Calculated properties

Task: estimate the HSEsol result for Y2Pd4AlGa3 [Amm2].
Answer: calculated energy gap 0.00 eV

Q: What does RS-DDH+SOC give for BiRhCl6 [C2] (on the lattice of BiRhBr6)?
A: The calculated energy gap is 3.54 eV.

Task: estimate the DFT-HSE06 result for rhombohedral ZnInAsTe [No. 160].
Answer: calculated energy gap 0.94 eV

Q: What does DFT (LDA) give for triclinic CuC2NH2Br [No. 2]?
A: The calculated energy gap is 0.91 eV.

Q: What does WC give for LaAgAlIn [F-43m]?
A: The calculated energy gap is 0.00 eV.

Q: What does GW (G₀W₀@r²SCAN) give for monoclinic CaTaVO6 [No. 8]?
A: The calculated energy gap is 4.41 eV.

Q: What does PBEsol+DMFT give for tetragonal SrZrCo2 [No. 123] (on the lattice of CaZrCo2)?
A: The calculated energy gap is 0.00 eV.

Q: What does DFT-HSE06 give for ZnTeO4 [P2/c]?
A: The calculated energy gap is 2.92 eV.

Task: estimate the B3PW91 result for orthorhombic CdSnPAs [No. 24].
Answer: calculated energy gap 0.95 eV

Q: What does HISS give for monoclinic GaAl3P3Sb [No. 8] (-1% uniaxial strain along [010])?
A: The calculated energy gap is 1.33 eV.

Q: What does DD-RSH-CAM give for rhombohedral CdCN2 [No. 166] (+1.6% biaxial strain in the (11-20) plane)?
A: The calculated energy gap is 4.30 eV.

Task: estimate the GLLB-SC result for orthorhombic GaAl3P2As2 [No. 25] (at 4.5 GPa).
Answer: calculated energy gap 2.35 eV

Task: estimate the r²SCAN+SOC result for CaScCu2Si2 [P-3m1] (on the lattice of CaScCu2Ge2).
Answer: calculated energy gap 0.00 eV

Q: What does WC give for rhombohedral LaAgO3 [No. 167]?
A: The calculated energy gap is 0.00 eV.

Q: What does AM05 give for cubic Ag3NbS4 [No. 217]?
A: The calculated energy gap is 0.85 eV.

Task: estimate the r²SCAN-L result for cubic KBaAs [No. 216].
Answer: calculated energy gap 1.17 eV

Task: estimate the HISS result for monoclinic NiW3B4 [No. 8] (+3.6% shear strain between [100] and [010]).
Answer: calculated energy gap 0.00 eV

Q: What does rSCAN give for cubic AgMgBi [No. 216] (at 3 GPa)?
A: The calculated energy gap is 0.00 eV.

Task: estimate the r²SCAN+rVV10 result for TaNiCu4 [F-43m] (on the lattice of TaPtCu4).
Answer: calculated energy gap 0.00 eV

Q: What does mBJ give for trigonal MgCd2O3 [No. 156]?
A: The calculated energy gap is 1.88 eV.

Q: What does DFT-HSE06 give for tetragonal RuRhGa2 [No. 123] (on the lattice of RuRhAl2)?
A: The calculated energy gap is 0.00 eV.

Q: What does LDA+SOC give for tetragonal SrRuP [No. 129] (-2.4% biaxial strain in the (001) plane)?
A: The calculated energy gap is 0.00 eV.

Q: What does DFT-r2SCAN give for LaPd2As2 [Fmmm]?
A: The calculated energy gap is 0.00 eV.
When LaPd2As2 (collapsed 122 structure) is measured, the band gap is 0 eV (a metal, no gap).

Task: estimate the evGW0@r²SCAN result for triclinic CsBr3 [No. 2].
Answer: calculated energy gap 4.58 eV

Q: What does HSE06+D3 give for orthorhombic LuScS2BrCl [No. 25]?
A: The calculated energy gap is 3.29 eV.

Q: What does DFT-PBEsol give for rhombohedral TlTaF6 [No. 166]?
A: The calculated energy gap is 5.16 eV.

Task: estimate the GW (G₀W₀@HSE06) result for cubic LiZrRhSn [No. 216] (-2.25% biaxial strain in the (001) plane, other dimensions held).
Answer: calculated energy gap 1.86 eV

Q: What does PBE0+SOC give for monoclinic Ga2Se2S [No. 8] (-3% biaxial strain in the (100) plane)?
A: The calculated energy gap is 2.50 eV.

Q: What does HISS give for tetragonal AuCd4 [No. 139]?
A: The calculated energy gap is 0.00 eV.

Q: What does SCAN give for orthorhombic SrPdPt2O6 [No. 65] (+4.5% biaxial strain in the (100) plane, other dimensions held)?
A: The calculated energy gap is 0.00 eV.

Q: What does HISS give for monoclinic SnGe2SeTeS [No. 8] (remark: doubtful: it relaxed to a cell whose proportions differ from the given one's by over 8%)?
A: The calculated energy gap is 0.52 eV.

Q: What does rSCAN give for zinc-blende AlAs [No. 216] (+0.75% biaxial strain in the (110) plane)?
A: The calculated energy gap is 1.73 eV.
As measured, unstrained AlAs (F-43m) has a band gap of 2.17 eV (indirect, approximate).